First-principles data

## Ca$_3$La$_3$As$_2$PS$_3$ in Cm
r2SCAN+D3(BJ) results
enthalpy of formation: -2.12 eV atom⁻¹

## MnFe$_2$Ni$_5$ in Cmmm
PET-OMat-S (machine-learned potential) results
compression modulus: 160 GPa